First-principles data

When CH3CHCH2* → CH3CCH2* + H* on the N-terminated ε-TaN(10-11) surface is calculated with RPBE//rev-vdW-DF2 (remark: not checked against measurements), the reaction energy (each species adsorbed separately) is -0.40 eV.